Task: estimate the rev-vdW-DF2 result for the band of the symmetric C-H stretch of CH3 bonded to Si (3 modes per cell) at the reacting site after the step O-H* + SiMe3(NMe2) → O-SiMe3* + HNMe2 on α-quartz SiO₂(0001) with 9.7 geminal silanols per nm² (1.4 nm² cell) (remark: the product may have lower forms).
Answer: ⟨d⟩ of the stretching bonds 1.103 angstrom

Task: estimate the r²SCAN+rVV10 result for the band of the symmetric C-H stretch of CH3 bonded to three Mo (one mode per cell) at the reacting site before the step Me* + H* → CH4 (earlier: CH4 dissociates at a bond to H) on bare Mo(110) (1.1 nm² cell).
Answer: ⟨d⟩ of the stretching bonds 1.120 angstrom and longitudinal Cartesian force constant between the bonded atoms 23.9 eV/Å²